First-principles data

Mn substituting for Ni at the Σ5 (310)[001] symmetric tilt grain boundary in CsCl-type NiAl, 1.29 solute atoms per nm² by LDA => Mn impurity moment 2.52 Bohr magnetons